Computed values

amorphous indium gallium zinc oxide with an atomic ratio of In:Ga:Zn = 1:4:1, O atom (bonded to 2 Ga and 1 Zn; 3.08 Å from the defect) at interstitial H (charge +1; as a hydroxyl; nearest metals Ga at 2.3 Å, Ga at 2.6 Å, In at 2.7 Å, Zn at 3.0 Å and Ga at 3.2 Å) | LAK on r2SCAN geometries (remark: such values missed their lab check; a learned potential made the glass; the sign means little, as η is near 1) | quadrupole coupling C_Q of ¹⁷O: 4.45 MHz
Ru/o-HfO<sub>2</sub>/Ru stack in short circuit ((111)-oriented Pca2_1 film, (0001)-oriented metal), 6 cation planes thick, hcp Ru strained to fit the film, abrupt single-domain model, polarization counted from cubic fluorite, with 1/2 O removed for each outermost cation at its top interface, polarized away from the top interface | r2SCAN+rVV10 (remark: not checked against measurements) | shift of the top interface's electron barrier from the stoichiometric interface's: -0.18 eV
a Si dangling bond (backed by two O and one Si) near the interface of SiO2 on Si(001) (model 2), 0.9 Å into the amorphous SiO2 from interface 1, total charge +1, reaction: Si-F → bare Si + F in a nearby bond | r2SCAN meta-GGA (remark: one path at one site in one model; the bonds that change differ from those named; not checked against measurements) | energy of the final state relative to the neutral passivated site alone and a hole at the valence edge of Si: 1.07 eV
silicon (Si) (space group Fd-3m), substitutional As on the Si site at a perfect screw dislocation, Burgers vector 1/2⟨110⟩, line along ⟨110⟩, core structure: glide set, reconstructed with a double period, one defect per 15.4 Å of line | HSE06 on r2SCAN geometries (remark: not checked against measurements) | most stable charge state (at the core, Fermi level at mid-gap): 1 e | most stable charge state (in the bulk, Fermi level at mid-gap): 1 e | transition level above the bulk valence band (+1/0, at the core): 0.76 eV
aqueous cleavage of the Ti-N bond of Ti(OOH)(OH)2-NHTi(OH)3 (a cluster model of titanium nitride in peroxide) by HF2⁻, 3 extra explicit H2O, [etchant] = 1 M, incoming ligand coordinates to the metal first | ωB97M-V/SMD//B3LYP-D4 (remark: this method missed its lab check; a structure keeps a stray imaginary mode; rough, as its top isn't a saddle; the metal has fewer neighbors than in many solids, so may react far more easily than its film; the metal may hold too few waters; ωB97M-V's barriers on metals are below measured ones; forms with a further bridge, which can be much lower, were left out) | gas-phase electronic part of the Gibbs energy barrier at 25 °C: -3.6 kJ/mol | zero-point part of the Gibbs energy barrier at 25 °C: -9.1 kJ/mol | thermal enthalpy part of the Gibbs energy barrier at 25 °C: -1.2 kJ/mol | entropic (-TΔS) part of the Gibbs energy barrier at 25 °C: 2.0 kJ/mol
carbon adatom on the (110) face of molybdenum with a pre-existing adlayer of 2.3 2,4-pentanedionate ligands per nm², 1.75 nm² cell, acac: acetylacetonate | optB88-vdW//rev-vdW-DF2 (remark: the same calculation in rev-vdW-DF2 missed its lab check on clean surfaces; the layer has a lower arrangement that the search missed; the clean surface's cell may differ in width) | change in adsorption energy from the clean surface (positive if weaker): -0.13 eV
a single Co adatom on Rh(111) under 3% of biaxial compression | RPBE (remark: not checked against measurements) | hopping diffusion barrier in the easiest direction: 0.127 eV
Ru at the Ir(111)/TaN(0001) coincidence interface with N-terminated WC-type TaN, 1.02 nm² of interface per solute atom, surface cell ratio 16:13, relative rotation 13.9°, residual TaN strain 2.7% / 2.7% | r2SCAN meta-GGA (remark: not checked against measurements; an idealized interface, with no sites tried inside the TaN; the fracture surfaces are metastable) | free-surface segregation energy from a substitutional site in bulk Ir (negative if bound) (solute on the TaN fracture surface): 1.12 eV
gaseous GaCl2(NiPr2)⁻, doublet, anion of: dichloro(diisopropylamido)gallium | ωB97X-D3(BJ) | zero-point energy: 5.366 eV
(101)-oriented alpha-cristobalite SiO<sub>2</sub> with a silanol number of 4.9 OH/nm2 (all single silanols), reaction O-H* + AlH3(NEtMe2) → O-AlH2(NEtMe2)* + H2 (first ligand exchange), calculated in a cell of 1.63 square nanometers | transition-state theory on HSE06-D3(BJ)//r2SCAN+rVV10 with a ωB97M-V cluster correction (remark: r2SCAN+rVV10 missed its lab check on barriers) | log10 of the rate constant of crossing the barrier in s⁻¹ (from the adsorbed state, 100 °C): 5.2 | log10 of the rate constant of crossing the barrier in s⁻¹ (from the adsorbed state, 200 °C): 6.7 | log10 of the rate constant of crossing the barrier in s⁻¹ (from the adsorbed state, 300 °C): 7.6 | log10 of the rate constant of crossing the barrier in s⁻¹ (from the adsorbed state, 400 °C): 8.3
gas-phase reaction Cr(Me-amd)3 → Cr(Me-amd)2 + Me-amd, Me-amd: N,N'-dimethylacetamidinato | a collision-limit estimate on ωB97M-V//PBE0-D3(BJ) (remark: not checked against measurements) | log10 of an upper bound on the high-pressure rate constant in s⁻¹ (200 °C): -10.3 | log10 of an upper bound on the high-pressure rate constant in s⁻¹ (300 °C): -5.0 | log10 of an upper bound on the high-pressure rate constant in s⁻¹ (400 °C): -1.3
bare TiC(100) surface, ordered monolayer of the thiol C4H10S (R-SH → RS* + ½ H2, R = butyl), 5.36 molecules/nm², 1 per cell | rev-vdW-DF2 (remark: not checked against measurements) | reaction energy per molecule (from the uncoated surface and the gas, negative if favourable): -0.96 eV | reaction energy per area (from the uncoated surface and the gas, negative if favourable): -5.1 eV/nm² | work function of the uncoated surface: 4.69 eV
wurtzite GaN (space group P63mc), Be on Ga's site next to a vacancy of Ga, net spin 3 μB at charge -1 and 2 μB at charge -2, in a metastable form at charge -2 | HSE06 hybrid DFT (remark: the spin is unsure) | mass-weighted displacement ΔQ between the charge states (-1/-2): 1.70 amu^½ Å | largest displacement of an atom between the charge states (-1/-2): 0.13 Å
a-In-Ga-O (cation ratio In:Ga = 1:2), Ga atom (bonded to 5 O at 1.85 to 2.10 Å), quenched sample no. 7, free of defects | HSE06 on r2SCAN geometries (remark: such values missed their lab check; a learned potential made the glass) | quadrupole coupling C_Q of ⁷¹Ga: -29.5 MHz
a Ga vacancy near the interface of HfO2 on GaN(0001), 3.5 Å into the GaN from interface 1, the Ga face, (0001), of GaN against HfO2, at a site bonded to 4 N | HISS (remark: one site in one model; the defect moves or rebonds away from this site; includes a wider rearrangement of the stack; a broken-symmetry spin state; the same calculation in HSE06 missed its lab check) | effective correlation energy U (charge +1): -0.85 eV
β-silicon nitride, (Ti<sub>Si</sub> + C<sub>Si</sub>) complex, charge -3, spin 1/2, about C1 symmetry, nucleus: Si with 4 N at 1.67 to 1.76 Å, 3.03 Å from the atom with the most spin | r2SCAN on HSE06 geometries (remark: the isotropic part lacks core polarization) | isotropic ²⁹Si hyperfine coupling a: -29.5 MHz | axial ²⁹Si hyperfine coupling b (A∥ = a + 2b): -0.69 MHz
TaB2 (space group P6/mmm), Ru on B's site | RPBE on r2SCAN geometries (remark: not checked against measurements) | solution energy (against bulk Ru and bulk B): 2.03 eV
amorphous Ta<sub>2</sub>O<sub>5</sub> with one added Ge atom, most stable site in each amorphous cell, cell-averaged | r2SCAN+rVV10 on r2SCAN geometries (remark: not checked against measurements; a learned potential made the glass) | transition level above valence band (+2/0): 3.24 eV
gas-phase protolysis NbH3Cp2 + CH3OH → NbH3(CH3O)Cp + CpH | PBE0-D3(BJ)//ωB97X-D3(BJ) (remark: the same calculation in ωB97M-V missed its lab check on activation energies) | activation enthalpy at 298 K (from separated reactants, singlet path): 141.5 kJ/mol
SiO<sub>2</sub> (nitrided) on SiC (4H polytype, polar planes), N atom (bonded to 3 Si at 1.78 to 1.80 Å; 2.8 Å from the defect's centre; 1.0 Å into the 4H-SiC from the interface at the C face (000-1) of 4H-SiC) at interstitial H (charge -1; 0.5 Å into the amorphous SiO2 from the interface at the C face (000-1) of 4H-SiC) in a stack | HSE06 ΔSCF (remark: atoms' shifts narrowly missed their lab check; one small model of the interface; its carriers may lie in a trap of the stack's own; the H stays a proton, with its electrons on the stack's own atoms) | core-level N 1s binding energy (from the valence band maximum of 4H-SiC, calibrated to one measured line): 395.67 eV
Ta-terminated (0001) face of θ-TaN, ordered monolayer of the thiol C12H26S (R-SH → RS* + ½ H2, R = dodecyl), 3.84 molecules/nm², 2 per cell | rev-vdW-DF2 (remark: not checked against measurements) | work function of the uncoated surface: 5.29 eV
single Zn adatom at a triangular-microfacet step edge (B step) on the (111) face of Al | transition-state theory on r2SCAN+rVV10 (remark: this method missed its lab check on barriers) | rate per path of hopping on the terrace (25 °C): 4.1e+10 s⁻¹ | rate per path of hopping on the terrace (100 °C): 8.9e+10 s⁻¹
Si-for-Al substitution at the coincidence-type interphase boundary between (110)-oriented RuAl and (0001)-oriented Ti, one solute per 1.26 nm² of interface, lattice-matched at 10:18 surface cells with a 5.3° twist, mismatch strain of -2.2% and -4.2% taken up by Ti | DFT (PBEsol) (remark: the same calculation in r2SCAN missed its lab check; an idealized interface, with no sites tried inside the Ti; a lower structure may exist; a lower, rearranged form isn't counted; the conductor would break within itself first) | Rice-Wang change in the work of separation per solute atom (negative if embrittling) (solute on the Ti fracture surface): 3.45 eV
a-In-Ga-O (cation ratio In:Ga = 3:1), O atom (bonded to 2 In and 2 Ga; 3.67 Å from the defect) at interstitial H (charge -1; as H on metal; nearest metals In at 1.8 Å, In at 2.1 Å, In at 2.3 Å, In at 2.8 Å and In at 3.5 Å) | HSE06 on r2SCAN geometries (remark: such values missed their lab check; a learned potential made the glass; usually not the lowest form at this charge) | quadrupole coupling C_Q of ¹⁷O: 2.99 MHz
detachment of CH<sub>2</sub>CH from surface-bound Ir(CH<sub>2</sub>CH), with both CH<sub>2</sub>CH and Ir staying adsorbed, on Ir(100) | RPBE//rev-vdW-DF2 (remark: this method puts whole depositions too far uphill) | reaction energy (each species adsorbed separately): -0.01 eV
non-crystalline Ta<sub>2</sub>O<sub>5</sub> carrying 4.7 OH per nm² of surface, surface O atom (bonded to H and Ta, and to Al of the adsorbate; 2.3 Å below the adsorbate-free surface's top heavy atom) beside the adsorbed product of the step O-H* + O-AlMe2* → (O)2AlMe* + CH4 (earlier: AlMe3 monomer binds at O-H and loses Me as CH4), coverage = 0.79/nm2 | r2SCAN ΔSCF on r2SCAN+rVV10 geometries (remark: its lab check passed, but had no case like this; one small patch, and a learned potential made the glass; the surface is metastable, as it has a lower form; the product may have lower forms) | core-level O 1s binding energy (from the vacuum level of the adsorbate-free surface, calibrated to one measured line): 537.15 eV | core-level O 1s binding-energy shift (relative to the substrate's own line): 1.92 eV | initial-state part of the O 1s shift (relative to the substrate's own line): 0.47 eV | final-state (screening) part of the O 1s shift (relative to the substrate's own line): 1.45 eV
HfAu3 (space group Pmmn), with the a axis shorter than b | RPBE (remark: not checked against measurements) | product ρλ of resistivity and mean free path (constant mean free path, along a): 16.7 ×10⁻¹⁶ Ω m² | product ρλ of resistivity and mean free path (constant mean free path, along b): 9.69 ×10⁻¹⁶ Ω m² | product ρλ of resistivity and mean free path (constant mean free path, along c): 22.1 ×10⁻¹⁶ Ω m² | product ρλ of resistivity and mean free path (constant mean free path, averaged over directions): 14.4 ×10⁻¹⁶ Ω m²
fluorinated monoclinic HfO2(001), with 7.6 bridging F per nm², then modified (added HF: 5.7 per nm²), recoil ejection of H2O from the surface, H<sub>2</sub>O recoiling as a unit along the outward normal, bound to the surface by 1 O–Hf bond, its O initially 0.31 Å below the uppermost atom, 1.06 nm² supercell at 0 K | HSE06 on r2SCAN geometries (remark: not checked against measurements) | frozen-atom removal energy (to take neutral H2O far away with every atom frozen): 1.55 eV
amorphous In2O3, O atom (neighbours In at 2.05 Å (which has 6 O), In at 2.14 Å (6 O), In at 2.24 Å (7 O), In at 2.57 Å (6 O)), defect-free, quenched sample 6, 1 eV broadening, energy scale calibrated to ZnO's measured peak | r2SCAN with half a core hole (remark: not checked against measurements; a learned potential made the glass) | peak cross-section of the O K-edge absorption (1st of 3 peaks): 1.26 Mb | peak cross-section of the O K-edge absorption (2nd of 3 peaks): 0.96 Mb | peak cross-section of the O K-edge absorption (3rd of 3 peaks): 0.93 Mb
sphalerite-type cadmium telluride, Sb<sub>Te</sub> | HSE06 hybrid DFT (remark: spin-orbit coupling matters here, and is left out; not checked against measurements) | transition level above valence band (0/-1): 0.42 eV | transition level below conduction band (0/-1): 1.16 eV; vs measured: CdTe (F-43m): defect level above the valence band 0.262 eV (single crystal, for Sb, acceptor, probably Sb on Te site, temperature-dependent conductivity), defect level above the valence band 0.29 eV (single crystal, for Sb, acceptor, Sb on Te site, high-temperature Hall effect)
amorphous phase of As<sub>2</sub>Se<sub>3</sub>, reaction Se-Se + HF → Se-F + H-Se of one molecule with one Se-Se bond, lowest obtained in a survey of bonds of the same type | r2SCAN+rVV10 (remark: barely checked against measurements; a learned potential made the glass; probably about 0.2 eV too low, to judge by coupled cluster on molecules; the attacked bond doesn't fully break; a higher saddle may lie on the way) | transition-state energy (relative to the free gas and the empty glass): 1.46 eV
clean Ta(110), surface Ta atom (bonded to H and 10 Ta, and to C of the adsorbate; level with the adsorbate-free surface's top heavy atom; one of 2 alike) beside the adsorbed product of the step GaMe3 → GaMe2* + Me*, coverage = 0.81/nm2 | r2SCAN on r2SCAN+rVV10 geometries (remark: the product may have lower forms) | Bader charge of Ta (ground state): 0.17 e | Bader charge of Ta (with the core hole, counting its charge): -0.54 e | range of the initial-state Ta 4f7/2 shifts over the like atoms (highest less lowest): 0.17 eV